[HSE06 hybrid DFT] monoclinic Ga1 In5 Sb6(100) in C2, No. 5, 13.7 Å film: calculated Eg^dir = 1.020 eV
[HSE06 hybrid DFT] CaMgSn2P4O16 in C2/m: calculated bandgap energy = 5.1 eV
[HSE06 hybrid DFT] orthorhombic Ir2 Pb1 Y5 in Fmmm, No. 69: density of states N(E) averaged over approximately EF ± 0.4 eV = 0.752 states/eV per atom
[MS0] orthorhombic Bi1 Pd14 Pt1 in Amm2, No. 38, point defect Pt_Pd⁰ (site 2 of 7), 32-atom cell, from the pure elements (remark: doubtful: it includes the strain energy of another functional's geometry): energy of formation = 0.0 eV
[optB88-vdW] tetragonal As2 Ga2 In3 Sb3 in I4̄m2, No. 119: calculated bandgap energy = 0.0 eV
[HSE06 hybrid DFT] rhombohedral cadmium selenide (CdSe) in R3m, No. 160, point defect V_Cd⁰ (site 3 of 3), 24-atom cell: calculated largest spacing between adjacent energy levels near the Fermi level = 1.172 eV, calculated energy separation between the highest filled and lowest empty states = 0.000 eV, net μ_spin per cell = 1.999 Bohr magnetons, highest spin magnetic moment among all atomic sites = 0.304 Bohr magnetons [observed: undoped CdSe (phase not stated): band gap 1.7 eV (bulk macrocrystals)]
[r2SCAN meta-GGA] orthorhombic Ru6 Si1 V5(010) in Cmmm, No. 65, 6.3 Å film: density of states N(E) averaged over approximately EF ± 0.2 eV = 0.899 states/eV per atom
[r2SCAN+SOC] tetragonal Cu1 Pd1 V3(110) in I4mm, No. 107, 6.4 Å film: surface formation energy = 2.3 J/m²
[r2SCAN meta-GGA] orthorhombic Co2 Cr1 Ir1(001) in Cmcm, No. 63, 4.0 Å film (remark: doubtful: it includes the strain energy of another functional's geometry): surface formation energy = 2.2 J/m²
[SevenNet-l3i5 (machine-learned potential)] Ni4GeSi in P4mm, neutral Si vacancy, 24-atom cell, from the pure elements: energy of formation = 2.8 eV
[DFT (PBEsol)] orthorhombic Ag4 Pd3(010) in Immm, No. 71, 5.9 Å film: WF = 4.8 eV
[r2SCAN meta-GGA] hexagonal In3 Ni1 Rh2 Y3(101̄0) in P6̄2m, No. 189, 12.8 Å film: density of states N(E) averaged over approximately EF ± 0.2 eV = 0.645 states/eV per atom
[HSE12s+SOC] rhombohedral As1 Bi1 Hg1 in R3m, No. 160: calculated bandgap energy = 0.0 eV
[r2SCAN meta-GGA] YIrO4 in P21/c, P substituting for O (site 1 of 4), 1 in 32: mean dopant-site bond length (CN = 3) = 1.822 Å, volumetric strain based on volume per atom = 2.479 %
[PET-OMat-S (machine-learned potential)] tetragonal Pd6 Ta1 V1 in P4/mmm, No. 123, point defect Nb_Ta, 1 in 4: ΔE_sub = 0.3 eV
[mBEEF] trigonal S1 Se1 Zr1 in P3m1, No. 156, point defect As_Se (site 4 of 4), 25% As (remark: doubtful): net μ_spin per cell = 0.094 Bohr magnetons, highest spin magnetic moment among all atomic sites = 0.042 Bohr magnetons
[BEEF-vdW] tetragonal Ba2 Nb1 O12 Pb2 Ta3 in I4mm, No. 107 (remark: doubtful: it includes the strain energy of another functional's geometry): mixing energy relative to BaPbTa₂O₆ and BaPbNb₂O₆ in the P4/mmm structure = -6.284 meV atom⁻¹
[optB86b-vdW] monoclinic Al7 Ga2 W2(010) in C2/m, No. 12, 12.2 Å film (remark: doubtful: it includes the strain energy of another functional's geometry): surface formation energy = 1.5 J/m²
[r2SCAN meta-GGA] Sr2Au3Al6 in P-62m, (10-10) surface, 20.6 Å film: WF = 3.2 eV
[MS-B86bl] orthorhombic Au4 Ge3 Mg1 Sr2 in C222, No. 21: density of states N(E) averaged over approximately EF ± 0.4 eV = 0.396 states/eV per atom
[r2SCAN meta-GGA] monoclinic Co3 Ni4 Pt2(100) in C2/m, No. 12, 11.4 Å film: magnetic moment per atom = 1.1 Bohr magnetons per atom
[r2SCAN meta-GGA] trigonal Co4 Ir1 Pt1(112̄0) in P3̄m1, No. 164, 7.8 Å film: density of states N(E) averaged over approximately EF ± 0.2 eV = 0.810 states/eV per atom, spin polarisation near the Fermi level = -59.31 %, highest spin magnetic moment among all atomic sites = 2.150 Bohr magnetons
[HSE06 hybrid DFT] tetragonal Cd2 Se1 Te2 Zn1(100) in I4̄m2, No. 119, 4.4 Å film: surface formation energy = 0.2 J/m²
[PET-OMAD-S (machine-learned potential)] Ag3AlGa2S6 in P31m: Voigt–Reuss–Hill shear modulus = 26.40 GPa, Young's modulus (Voigt–Reuss–Hill average) = 71.56 GPa, max. Γ phonon freq. (computed cell) = 394.1 cm-1, mixing energy relative to AgAlS₂ and AgGaS₂ in the P3m1 structure = 0.270 meV atom⁻¹, Poisson's ratio (Voigt–Reuss–Hill average) = 0.355, longitudinal sound velocity vl (polycrystalline) = 4.761 km s⁻¹
[r2SCAN meta-GGA] tetragonal Be1 Sb2 Si1 in I4̄2d, No. 122: hole effective mass (harmonic mean over directions) = 0.170 m_0
[DFT (PBEsol)] orthorhombic Co4 Ni1 Pd1(110) in Amm2, No. 38, 5.4 Å film: magnetic moment per atom = 1.4 Bohr magnetons per atom
[BEEF-vdW] orthorhombic Hf6 Mn1 N2 V1 in Amm2, No. 38 (remark: doubtful: it includes the strain energy of another functional's geometry): formation energy per atom = -0.7 eV per atom
[DFT (PBEsol)] orthorhombic Ga2 In3 P1 Sb4 in Imm2, No. 44: density of states N(E) averaged over approximately EF ± 0.2 eV = 0.041 states/eV per atom, Voigt–Reuss–Hill shear modulus = 25.06 GPa, Young's modulus (Voigt–Reuss–Hill average) = 64.35 GPa, Poisson's ratio (Voigt–Reuss–Hill average) = 0.284, Vickers hardness (empirical model) = 3.784 GPa, longitudinal sound velocity vl (polycrystalline) = 3.882 km s⁻¹
[AM05] ZnWO4 in P2/c, Ge substituting for W, 1 in 4 (remark: doubtful: it includes the strain energy of another functional's geometry): ΔE_sub = 6.8 eV
[r2SCAN meta-GGA] trigonal Ag1 Cl6 Cs1 Ru1 in P312, No. 149 (remark: doubtful: the cells may be in different spin or electronic states, so their differences needn't come from the stated change): highest spin magnetic moment among all atomic sites = 1.207 Bohr magnetons
[HSE06 hybrid DFT] monoclinic Br6 K2 V1(001) in C2/m, No. 12, 17.8 Å film: mean NN distance = 2.674 Å, film thickness t from the outermost nuclear positions = 15.59 Å, minimum distance between any two atoms = 2.391 Å
[DFT (PBEsol)] RuCu in P-6m2, (11-20) surface, 3.9 Å film: WF = 4.5 eV